First-principles data

Sc2AlGaN4 [Cm] / DFT (LDA) / theoretical band gap: 0.87 eV
ScBiSb2Se3Te3, Sn_{Sb} defect (next to 2 Se and 4 Te) in a sheet, 1/4 substitution / vdW-DF-cx (remark: doubtful) / work function: 5.53 eV
ScAlN2 (11-20) surface [P3m1], 6.7 Å thick / MACE-MPA-0 (machine-learned potential) / surface energy: 1.41 J/m2
Cs2Se3 [Cmc2_1] / DFT-PBE / formation energy: -0.84 eV/atom
KF (001) surface [Fm-3m], 13.6 Å thick / DFT-PBEsol / electron affinity: 0.75 eV
NiCuAl2 (100) surface [Imm2], 6.9 Å thick / DFT-PBE (remark: doubtful) / density of states within about 0.2 eV of the Fermi level: 0.387 states/eV per atom
SnGe3Se2Te2 [Pm], Te_{Se}[0] defect (3-fold site), 32-atom cell, μ_i = μ_i(pure element) / DFT-PBE / formation energy: 0.37 eV
CaHfNi10 [P6/mmm] / LAK / density of states within about 0.4 eV of the Fermi level: 0.798 states/eV per atom / spin polarisation near the Fermi level: -55.91 % / largest spin moment on one atom: 0.575 μB
ZnCdGaAl3O8 [R3m], V_{O}[0] defect (next to 3 Al and 1 Zn), 28-atom cell, μ_i = μ_i(pure element) / DFT-PBEsol / formation energy: 6.00 eV
Ga2Al3As4Sb [Cm], V_{As}[0] defect (site 1 of 4), 30-atom supercell / DFT-PBE / mean outward shift of the defect site's first shell of neighbours: -0.299 Å / largest shift of a host atom: 0.380 Å
GeSb2STe3 [R3m], sheet, 1 layer / rev-vdW-DF2 / mean distance to the nearest neighbour: 2.889 Å / height between the outermost atoms: 10.63 Å / lattice constant a: 4.158 Å
ReTe2 (110) surface [Pa-3], 4.6 Å thick / DFT-PBE / density of states within about 0.2 eV of the Fermi level: 0.818 states/eV per atom
Zn2TeSe [P-4m2], Zn_{Te}[0] defect, 32-atom supercell / DFT-PBEsol / theoretical widest gap near the Fermi level: 0.976 eV / theoretical gap between filled and empty levels: 0.976 eV [measured: undoped ZnSe0.5Te0.5 (alloy, F-43m): band gap 2.3 eV]
Sn2S3Se [Ima2], S_{i}[0] defect, 24-atom cell, μ_i = μ_i(pure element) / PET-OMat-S (machine-learned potential) / formation energy: 1.17 eV
NbWS2Te2 [P3m1], Bi_{Te} defect (next to 3 Nb), doped with 25% bismuth / DFT (r2SCAN) (remark: doubtful) / density of states within about 0.4 eV of the Fermi level: 0.380 states/eV per atom
FeSO4F [C2/c] / DFT-PBE (remark: not the ground state) / magnetic moment: 0.71 μB/atom
Zr2GeSiO8 [I-4], V_{O}[0] defect (next to 1 Ge), 24-atom supercell / HSE06@PBE / theoretical widest gap near the Fermi level: 4.218 eV / theoretical gap between filled and empty levels: 4.218 eV
Cs2TiF6 [P-3m1], O substituting for F, 8.33% O / DFT-PBEsol / net spin moment of the cell: 1 μB
MoSeTe [R3m] / DFT (LDA) / hole mass (harmonic mean over directions): 0.909 m_e
InGa3Al4N8 [P1] / DFT-PBE / volume: 11.7 Å³/atom
Hf2N2O (100) surface [C2/m], 4.4 Å thick / DFT (r2SCAN) / electron affinity: 3.09 eV
AgSbBr4 [P2/m], two-dimensional crystal, 1 ML / DFT (LDA) / electron effective mass: 0.41 m_e
Sc2O3 [R-3c], Pb_{Sc} defect, doped with 3.57% lead / DFT-PBE / lattice constant a: 5.386 Å / lattice constant c: 14.37 Å / mean distance from the doped site to its 6 nearest neighbours: 2.350 Å / change in volume per atom: 1.230 %
MgCd2PAs (11-20) surface [P3m1], 6.3 Å thick / DFT-PBEsol / surface energy: 0.72 J/m2